Crystal; Space group; Functional; Computed bandgap energy [eV]
NbNi₄; I4/m, tetragonal; HISS+SOC; 0.00